First-principles data

compound  case  method  remark  result
amorphous CaMgSi2O6  reaction Ca-O + HF → Ca-F + H-O of one molecule with one Ca-O bond, at one 2.43 Å bond picked as typical, with the attacked Ca bonded to 7 O, and the leaving O to 1 Si and 3 Ca at angles of 105°, 110° and 117° to the bond  r2SCAN+rVV10  a learned potential made the glass; other bonds change too  zero-point energy correction to the pre-reaction complex energy (relative to the free gas and the empty glass) 0.06 eV; ΔE_ZPE at the TS (vs. free gas + empty glass) 0.06 eV; ΔZPE of reaction (vs. free molecule + bare glass) 0.10 eV
amorphous Si2N2O  reaction Si-N + CH3OH → Si-OCH3 + H-N of one molecule with one Si-N bond, at one 1.75 Å bond picked as typical, with the attacked Si bonded to 1 O and 3 N, and the leaving N to 3 Si at angles of 87° and 134° to the bond  r2SCAN+rVV10  a learned potential made the glass; other bonds change too  zero-point energy correction to the pre-reaction complex energy (relative to the free gas and the empty glass) 0.14 eV
GeS2 glass  reaction Ge-S + NH3 → Ge-NH2 + H-S of one molecule with one Ge-S bond, at one 2.22 Å bond picked as typical, with the attacked Ge bonded to 4 S, and the leaving S to 2 Ge at an angle of 100° to the bond  r2SCAN+rVV10  a learned potential made the glass; other bonds change too  zero-point energy correction to the pre-reaction complex energy (relative to the free gas and the empty glass) 0.13 eV; ΔZPE of reaction (vs. free molecule + bare glass) 0.00 eV
Zn2SiO4 glass  reaction Si-O + CH3OH → Si-OCH3 + H-O of one molecule with one Si-O bond, at one 1.66 Å bond picked as typical, with the attacked Si bonded to 4 O, and the leaving O to 2 Si and 1 Zn at angles of 120° and 121° to the bond  r2SCAN+rVV10  a learned potential made the glass; other bonds change too; includes a lasting rearrangement of the glass  zero-point energy correction to the pre-reaction complex energy (relative to the free gas and the empty glass) 0.19 eV; ΔZPE of reaction (vs. free molecule + bare glass) 0.13 eV
SrTiO3 glass  reaction Ti-O + H2 → Ti-H + H-O of one molecule with one Ti-O bond, at one 1.79 Å bond picked for a low transition state, with the attacked Ti bonded to 5 O, and the leaving O to 1 Ti and 3 Sr at angles of 108°, 119° and 131° to the bond  r2SCAN+rVV10  a learned potential made the glass; other bonds change too  zero-point energy correction to the pre-reaction complex energy (relative to the free gas and the empty glass) 0.19 eV
Y2O3 glass  reaction Y-O + NH3 → Y-NH2 + H-O of one molecule with one Y-O bond, at one 2.12 Å bond picked for a low transition state, with the attacked Y bonded to 5 O, and the leaving O to 4 Y at angles of 96°, 98° and 160° to the bond  r2SCAN+rVV10  a learned potential made the glass; other bonds change too  zero-point energy correction to the pre-reaction complex energy (relative to the free gas and the empty glass) 0.10 eV
amorphous InGaZnO4  reaction In-O + H2 → In-H + H-O of one molecule with one In-O bond, at one 2.19 Å bond picked as typical, with the attacked In bonded to 6 O, and the leaving O to 4 In at angles of 108°, 112° and 139° to the bond  r2SCAN+rVV10  a learned potential made the glass  zero-point energy correction to the pre-reaction complex energy (relative to the free gas and the empty glass) 0.18 eV
amorphous Si4O5N2  reaction Si-N + H2 → Si-H + H-N of one molecule with one Si-N bond, at one 1.71 Å bond picked as typical, with the attacked Si bonded to 1 O and 3 N, and the leaving N to 3 Si at angles of 113° and 119° to the bond  r2SCAN+rVV10  a learned potential made the glass  zero-point energy correction to the pre-reaction complex energy (relative to the free gas and the empty glass) 0.07 eV
porous organosilicate glass (SiCOH) with two methyl groups to three Si (modelled as Si27C18O45H54)  reaction Si-O + CH3OH → Si-OCH3 + H-O of one molecule with one Si-O bond, at one 1.64 Å bond picked for a low transition state, with the attacked Si bonded to 3 O and 1 C, and the leaving O to 2 Si at an angle of 128° to the bond  r2SCAN+rVV10  the glass is a bond-switching model  zero-point energy correction to the pre-reaction complex energy (relative to the free gas and the empty glass) 0.04 eV; ΔE_ZPE at the TS (vs. free gas + empty glass) -0.03 eV; ΔZPE of reaction (vs. free molecule + bare glass) 0.05 eV
Si28B6P4O75 model of BPSG with three B and two P for every 14 Si  reaction Si-O + HBr → Si-Br + H-O of one molecule with one Si-O bond, at one 1.63 Å bond picked as typical, with the attacked Si bonded to 4 O, and the leaving O to 2 Si at an angle of 141° to the bond  r2SCAN+rVV10  the glass is a bond-switching model  zero-point energy correction to the pre-reaction complex energy (relative to the free gas and the empty glass) 0.06 eV; ΔE_ZPE at the TS (vs. free gas + empty glass) 0.08 eV; ΔZPE of reaction (vs. free molecule + bare glass) 0.15 eV
PSG with a 1:8 P:Si atomic ratio (modeled as Si32P4O74)  reaction P-O + H2S → P-SH + H-O of one molecule with one P-O bond, at one 1.56 Å bond picked as typical, with the attacked P bonded to 4 O, and the leaving O to 1 P and 1 Si at an angle of 153° to the bond  r2SCAN+rVV10  the glass is a bond-switching model  zero-point energy correction to the pre-reaction complex energy (relative to the free gas and the empty glass) 0.11 eV; ΔZPE of reaction (vs. free molecule + bare glass) 0.16 eV
amorphous silicon oxycarbide with 9% C and no H (modelled as Si42C10O64)  reaction Si-C + HBr → Si-Br + H-C of one molecule with one Si-C bond, at one 1.85 Å bond picked as typical, with the attacked Si bonded to 3 O and 1 C, and the leaving C to 4 Si at angles of 106°, 114° and 122° to the bond  r2SCAN+rVV10  the glass is a bond-switching model  zero-point energy correction to the pre-reaction complex energy (relative to the free gas and the empty glass) 0.03 eV; ΔZPE of reaction (vs. free molecule + bare glass) 0.16 eV
amorphous GeSe  reaction Ge-Ge + NH3 → Ge-NH2 + H-Ge of one molecule with one Ge-Ge bond, at one 2.6 Å bond picked as typical, with the attacked Ge bonded to 3 Se and 1 Ge, and the leaving Ge to 2 Se and 1 Ge at angles of 94° and 103° to the bond  r2SCAN+rVV10  a learned potential made the glass; other bonds change too  zero-point energy correction to the pre-reaction complex energy (relative to the free gas and the empty glass) 0.12 eV
amorphous SiBCN with 8% H (modelled as Si28B24N54C8H10)  reaction Si-N + CH3OH → Si-OCH3 + H-N of one molecule with one Si-N bond, at one 1.75 Å bond picked as typical, with the attacked Si bonded to 4 N, and the leaving N to 3 Si at angles of 99° and 125° to the bond  r2SCAN+rVV10  the glass is a bond-switching model; this glass's gap and easiest reactions may be those of defects  zero-point energy correction to the pre-reaction complex energy (relative to the free gas and the empty glass) 0.04 eV
amorphous Si52N56H16 (a model of Si-rich SiN:H at 13 at.% H concentration)  reaction Si-H + HBr → Si-Br + H2 of one molecule with one Si-H bond, at one 1.49 Å bond picked as typical, with the attacked Si bonded to 2 H and 2 N, and the leaving H to 1 Si  r2SCAN+rVV10  the glass is a bond-switching model  zero-point energy correction to the pre-reaction complex energy (relative to the free gas and the empty glass) 0.07 eV; ΔE_ZPE at the TS (vs. free gas + empty glass) 0.02 eV; vibrational zero-point term in the reaction energy (starting from the free molecule and the gas-free glass, ending with the by-product as free gas) -0.09 eV
SiOₓ glass (x = 1.75, simulated as Si40O70)  reaction Si-O + HBr → Si-Br + H-O of one molecule with one Si-O bond, at one 1.63 Å bond picked as typical, with the attacked Si bonded to 4 O, and the leaving O to 2 Si at an angle of 137° to the bond  r2SCAN+rVV10  the glass is a bond-switching model  zero-point energy correction to the pre-reaction complex energy (relative to the free gas and the empty glass) 0.05 eV; ΔZPE of reaction (vs. free molecule + bare glass) 0.14 eV